rev-vdW-DF2 predicts that atomic hydrogen adsorbed on iridium (211) with CO preadsorbed at 7.3 per nm² (1.09 nm² surface supercell) (remark: the layer rearranges into a lower form than its reference) has a q<sub>Bader</sub>(ads) of -0.11 e, an adsorption-induced work function change of 0.00 eV and an ω<sub>max</sub> of the adsorbate (harmonic) of 1462 cm^-1. r2SCAN+rVV10 gives SiH3(NMe2) adsorbed on α-cristobalite SiO2(101) with 4.9 Si-H per nm² (molecularly adsorbed at 0.61 per nm²) a total Bader charge summed over the adsorbate atoms, net of nuclear charge of 0.01 e and a ΔE<sub>vac</sub> on adsorption of -0.03 eV.